Simulation summary

| formula | symmetry | system | theory | remark | result |
|---|---|---|---|---|---|
| amorphous Si2N2O functionalized with 1.7 NH2, 3.4 OH and 3.4 NH nm⁻², plus 6.8 adsorbed HCl nm⁻² | - | reaction HCl(g) → HCl(surface, split or whole), 1.18 nm² cell | r2SCAN+rVV10 | not checked against measurements; a rebuilt layer, which a real surface needn't reach; its edge-sharing tetrahedra may be unusually reactive; one patch of a glass that a learned potential made; the starting surface has a lower form | mean differential reaction energy over the range from zero to this coverage -1.13 eV; mean energy of reaction for raising the coverage from 5.1 per nm² to this value -0.80 eV |
| O-covered Mo(110) (0.50 ML, threefold sites, 2×1) | - | surface Mo atom (bonded to H, 2 O and 10 Mo; 1.1 Å below the adsorbate-free surface's top heavy atom) beside reacted SiH2(NEt2)2 (split into C8H21N2Si (on O) and H (on Mo)), coverage 0.55 per nm² | RPBE ΔSCF on r2SCAN+rVV10 geometries | its lab check passed, but had no case like this; other products may be lower | Mo 3d5/2 core-level binding energy relative to E_F (calibrated against one experimental peak) 228.13 eV; XPS chemical shift of Mo 3d5/2 from the substrate component 0.23 eV |
| gaseous SnF4 | - | name: tin tetrafluoride | binary-encounter-Bethe (BEB) theory on G0W0 levels//ωB97X-D3(BJ) | not checked against measurements | electron energy at which the ionization cross section peaks 112 eV |
| Mo_Ru substitution at the Σ3 (111)[1-10] STGB in CsCl-type RuAl | - | 1.62 solute atoms per nm² | DFT-r2SCAN | - | shortest Mo-Ru contact 2.36 Å; shortest Mo-Al contact 2.61 Å; Bader charge q_B of the Mo impurity 0.06 e; expansion normal to the boundary relative to the clean boundary 0.03 Å |
| polar orthorhombic ZrO2 with Ti substituting for 12.5% of the cations | - | (111) film at 0% biaxial strain, one quasi-random Zr28Ti4O64 cell, uniform polarization reversal with oxygen crossing the cation planes, through Pbcm | r2SCAN+rVV10 | - | V‡ per cation site 32.75 Å³; calculated energy gap (at the transition state) 3.4 eV |
| amorphous ternary oxide containing indium and gallium in a mole ratio of 3 to 1 | - | O atom (bonded to 4 In; 2.67 Å from the defect) (the higher in coupling of 2 such) at an O vacancy holding two H (charge 0; as two H on metals; the missing O was bonded to 3 In and 1 Ga; nearest metals In at 2.1 Å, Ga at 2.2 Å, In at 2.3 Å, In at 2.4 Å and In at 3.3 Å) | DFT-r2SCAN | such values missed their lab check; a learned potential made the glass | oxygen-17 quadrupolar coupling C_Q 2.62 MHz; asymmetry η_Q of the quadrupole coupling tensor 0.69 |
| free-standing ZrO2 slab (parent phase: monoclinic P21/c, orientation: (-111), cation layers: 6) | - | bare, doped with 1 Ta for Zr and 1 N for O per 44 Å² cell, dopants in the second cation layer | LDA on r2SCAN+rVV10 geometries | not checked against measurements | solution energy, taking up monoclinic TaON and giving off monoclinic ZrO2 0.323 eV per Ta; change in E_vac(dopant side) − E_vac(far side) due to doping 0.11 eV |
| pentatitanium trisilicide | P63/mcm, no. 193 | indium diffusion by exchange with a vacancy, on Ti's site, paired with a vacancy of Ti | RPBE on r2SCAN geometries | the same calculation in r2SCAN missed its lab check; an upper bound | extrinsic diffusion activation energy (fixed vacancy concentration) 2.22 eV |